First-principles data

We ran HISS + transition-state theory with r2SCAN prefactors on oxygen vacancy (V_O) in a-Ga2O3 (number of atoms: 180, sample index: 6) (remark: a learned potential made the glass; not checked against measurements; corrected for the glass's own relaxation) and found that its log10 D (cm²/s) at 100 °C, EF at the CBM, with trapping in charge state 0 is -36.9.